DFT results

formula & space group & system & method & remark & result \\
\hline
V4In2CN & P-3m1, No. 164 & - & PBEsol & - & cell parameter a 2.987 Å; lattice parameter c 13.32 Å; theoretical density 7.410 g/cc; average distance from each atom to its closest neighbor 2.224 Å; minimum atomic pair distance r_min 1.994 Å \\
Yb2FeS4 & Fd-3m & - & PBEsol & doubtful & near-Fermi-level density of states (DOS, window half-width ≈ 0.4 eV) 3.152 states/eV per atom; spin polarisation in the vicinity of the Fermi level 26.62 % \\
chalcopyrite AGSe & - & copper-for-gallium substitution (Cu(Ga)), 1 in 8 & HISS & - & calculated HOMO-LUMO energy gap ΔEHL 0.000 eV \\
Mg2CoH5 & P4/nmm & - & SG4 & - & calculated HOMO-LUMO energy gap ΔEHL 0.128 eV \\
Hf5Co4Pd & P4/mmm, No. 123 & (101) facet, 9.2 Å film & r2SCAN & doubtful & near-Fermi-level density of states (DOS, window half-width ≈ 0.2 eV) 0.617 states/eV per atom; spin polarisation in the vicinity of the Fermi level 37.68 % \\
CoPd4Ni3 & P3m1, No. 156 & - & r2SCAN & - & near-Fermi-level density of states (DOS, window half-width ≈ 0.2 eV) 1.184 states/eV per atom; spin polarisation in the vicinity of the Fermi level -58.53 %; GH 62.73 GPa; isotropic Young's modulus in the Voigt–Reuss–Hill (VRH) scheme 169.2 GPa; elastic stiffness constant C11 288.0 GPa; elastic stiffness constant C12 148.4 GPa \\
HgZn2S3 & R3m, No. 160 & copper-for-zinc substitution (Cu(Zn)) (site 1 of 2), 1 in 8 & r2SCAN+rVV10 & doubtful: the moment doesn't fit the electron count, so bands are partly filled on this k-mesh & total spin moment ms of the cell 0.662 μ_B; maximum spin magnetic moment on a single atom 0.217 μ_B \\
Ta3Al2C & P4132, No. 213 & - & PET-MAD-S 1.6 (machine-learned potential) & - & heat of formation -0.55 eV per atom \\
TiMn2Al & P4/mmm, No. 123 & - & r2SCAN & doubtful & near-Fermi-level density of states (DOS, window half-width ≈ 0.4 eV) 0.546 states/eV per atom; spin polarisation in the vicinity of the Fermi level -30.88 %; maximum spin magnetic moment on a single atom 2.562 μ_B \\
Al5AsSb4 & Imm2 & (100) surface, 8.6 Å film & HSE12s+SOC & - & calculated direct gap Eg,dir 1.329 eV \\
strontium peroxide & - & thin (100)-oriented layer, about 10 Å thick & PBEsol & - & conduction band minimum below the vacuum level 1.52 eV \\
ZrRhAg2 & I4/mmm, No. 139 & (100) facet, 7.6 Å film & HSEsol & doubtful: it includes the strain energy of another functional's geometry & surface energy γ 1.88 J/m^2 \\
Hf2TiN & Immm, No. 71 & (010) facet, 4.1 Å film & r2SCAN & - & near-Fermi-level density of states (DOS, window half-width ≈ 0.2 eV) 0.545 states/eV per atom \\
SrAg2Al2 & Cmme, No. 67 & - & PBEsol & - & near-Fermi-level density of states (DOS, window half-width ≈ 0.4 eV) 0.501 states/eV per atom \\
ZrMnPt2 & P4/mmm, No. 123 & neutral platinum antisite on the zirconium site (Pt(Zr)), 32-atom cell, from the pure elements & MACE-MPA-0 (machine-learned potential) & - & E_form 1.51 eV \\
HgB2C8N8 & P-3m1, No. 164 & - & rVV10 & - & GH 5.61 GPa; isotropic Young's modulus in the Voigt–Reuss–Hill (VRH) scheme 15.22 GPa; elastic stiffness constant C11 28.34 GPa; elastic stiffness constant C12 16.49 GPa; elastic stiffness constant C13 9.34 GPa \\
Nb2PdPtGe2 & Pmc21, No. 26 & - & HSE06 & - & heat of formation -0.67 eV per atom \\
Ag5Cu & Amm2, No. 38 & (010) facet, 4.2 Å film & PBEsol & - & surface energy γ 1.22 J/m^2 \\
Mg2Pd4Pt2B & I4/mmm, No. 139 & - & HSE06 & doubtful: it includes the strain energy of another functional's geometry & mixing energy relative to Mg2Pt6B and Mg2Pd6B in the Fm-3m structure -11.42 meV atom⁻¹ \\
LuPd2Si2 & I4/mmm, No. 139 & neutral silicon vacancy (V(Si)), 25-atom cell, from the pure elements & PET-OMAD-S (machine-learned potential) & - & E_form 2.07 eV \\
Y2MnSi2 & C2/m & neutral Si vacancy (next to 3 Mn, 1 Si and 5 Y), 30-atom cell & HSE06 & - & near-Fermi-level density of states (DOS, window half-width ≈ 0.4 eV) 0.364 states/eV per atom; spin polarisation in the vicinity of the Fermi level -5.45 %; total spin moment ms of the cell 0.102 μ_B; maximum spin magnetic moment on a single atom 4.007 μ_B \\
BaFeN3 & C2/m, No. 12 & - & HSE06 & - & magnetic moment per atom 0.20 μB/atom \\
La2RhCo3As4 & C222, No. 21 & - & PBEsol & - & near-Fermi-level density of states (DOS, window half-width ≈ 0.4 eV) 0.623 states/eV per atom; spin polarisation in the vicinity of the Fermi level 4.88 %; maximum spin magnetic moment on a single atom 0.720 μ_B \\
LaBi3Fe4O12 & Pm, No. 6 & neutral bismuth vacancy (V(Bi)) (site 2 of 3), 40-atom cell & r2SCAN & - & total spin moment ms of the cell 37 μ_B; maximum spin magnetic moment on a single atom 3.833 μ_B \\